crystal	space group	case	measured	method	remark	result
UPS	P4/nmm	-	ordered moment 1.6 μB (ZrSiS type, for U)	PBEsol+SOC	doubtful	electronic density of states near the Fermi level (within about 0.4 eV) 1.384 states/eV per atom; maximum spin magnetic moment on a single atom 1.202 μ_B; maximum magnitude of the site-projected orbital moment 1.535 μ_B
ordered In₂.₅Ga₀.₅N₂As	P1	point defect Ge_As (next to 1 Ga and 3 In), substitution level 1/4	-	r2SCAN	-	electronic density of states near the Fermi level (within about 0.4 eV) 0.067 states/eV per atom
GaNb₄Te₆Se₂	Imm2	point defect Te_Se⁰, supercell of 26 atoms	-	r2SCAN	doubtful: the average over energy may be far from the value at the Fermi level itself, and can even change the other way	electronic density of states near the Fermi level (within about 0.4 eV) 0.444 states/eV per atom
Fe-Pd-Ni compound Fe₆PdNi₅	Cmmm	-	-	HSE06	-	electronic density of states near the Fermi level (within about 0.4 eV) 0.410 states/eV per atom; DOS spin polarization near EF -48.18 %; maximum spin magnetic moment on a single atom 3.338 μ_B
Hf4Zr2GaBi2	Amm2	-	-	PBEsol	-	electronic density of states near the Fermi level (within about 0.4 eV) 0.419 states/eV per atom; Voigt–Reuss–Hill shear modulus 56.75 GPa; Hill Young's modulus EH 146.5 GPa; energy of mixing ΔE_mix (reference states: Hf₆GaBi₂ and Zr₆GaBi₂, both in space group P6̄2m) -28.04 meV atom⁻¹; νH 0.290; polycrystalline longitudinal sound velocity 4.033 km/s
Mg-Nb-Ir-Ni compound MgNbIrNi	F4̄3m	point defect Ag_Ir, substitution level 1/8	-	PBEsol	-	electronic density of states near the Fermi level (within about 0.4 eV) 0.819 states/eV per atom
iridium germanide IrGe₄	P3₁21	point defect Mo_Ir, substitution level 1/6	-	rev-vdW-DF2	-	electronic density of states near the Fermi level (within about 0.4 eV) 0.337 states/eV per atom
tungsten phosphide (WP)	P6̄m2	-	-	mBEEF	-	electronic density of states near the Fermi level (within about 0.4 eV) 0.377 states/eV per atom